Simulation summary

Task: estimate the scalar-relativistic Hartree-Fock result for an isolated B⁰–Hf⁰ atom pair (lowest-lying state found, classical elastic scattering, repulsive part of the interaction, vs. relative kinetic energy) (remark: not checked against measurements).
Answer: momentum-transfer cross section (at 100 eV) 2.51 Å², momentum-transfer cross section (at 300 eV) 1.46 Å², momentum-transfer cross section (at 1000 eV) 0.699 Å² and momentum-transfer cross section (at 3000 eV) 0.318 Å²

Q: What does scalar-relativistic PBE0 give for an isolated Cl⁰–Os⁰ atom pair (lowest-lying state found, classical elastic scattering, repulsive part of the interaction, vs. relative kinetic energy) (remark: not checked against measurements)?
A: The momentum-transfer cross section (at 100 eV) is 4.04 Å², the momentum-transfer cross section (at 300 eV) is 2.57 Å², the momentum-transfer cross section (at 1000 eV) is 1.40 Å² and the momentum-transfer cross section (at 3000 eV) is 0.719 Å².